Computed values

Within r²SCAN, orthorhombic Ba2PdO3 (Immm, no. 71) is found to have a mean electronic permittivity of 5.36.
rhombohedral ZnIn2S4 (R3m) was studied in r2SCAN+rVV10 and r2SCAN, where its mean electronic permittivity equals 6.80. In the lab, ZnIn2S4 (layered) shows an electronic permittivity of 6 (in the basal plane, 300 K, infrared).
monoclinic Cu2InGaTe2Se2 (C2, no. 5) was studied in r2SCAN+rVV10 and r2SCAN, where its mean electronic permittivity equals 11.29.
GeTa(PO4)3 (R3c) was studied in r²SCAN, where its mean electronic permittivity equals 2.94.
Within r2SCAN+rVV10 and r2SCAN, hexagonal BaAgSb (P63/mmc, no. 194) is found to have a mean electronic permittivity of 12.52.
Sb2Se3 (Fdd2) was studied in r2SCAN+rVV10 and r2SCAN, where its mean electronic permittivity equals 24.50. Measurements on Sb2Se3 (Sb2S3 type, Pnma) find an electronic permittivity of 14.5 (single crystal, in the basal plane, 90 K, infrared reflectivity).
thortveitite-type Mg2As2O7 (C2/m) was studied in r²SCAN, where its mean electronic permittivity equals 2.97.
orthorhombic Sr3SiO (Imma, no. 74) was studied in r2SCAN+rVV10 and r2SCAN, where its mean electronic permittivity equals 12.30.
Within r2SCAN+rVV10 and r2SCAN, AgCuGa2Te2Se2 (C2) is found to have a mean electronic permittivity of 10.01.
Within r²SCAN, orthorhombic Cu2SiS3 (Imm2, no. 44) is found to have a mean electronic permittivity of 8.37.
half-Heusler ErAuSn (F-43m) was studied in r²SCAN, where its mean electronic permittivity equals 19.33.
Within r²SCAN, rhombohedral HgP2 (R3m, no. 160) is found to have a mean electronic permittivity of 16.80, a mean static permittivity of 17.7, a mean polar phonon of 3 meV and a mean phonon of 25 meV.
Within r²SCAN, tetragonal bismuth titanate (I4/mmm, no. 139) is found to have a mean electronic permittivity of 6.92.
Within r2SCAN+rVV10 and r2SCAN, trigonal Bi4GeSe7 (P-3m1, no. 164) is found to have a mean electronic permittivity of 17.48.
SbAsS3 (Pnma) was studied in r2SCAN+rVV10 and r2SCAN, where its mean electronic permittivity equals 11.00.
Within r²SCAN, cubic TaMnCoAl (F-43m, no. 216) is found to have a mean electronic permittivity of 31.48.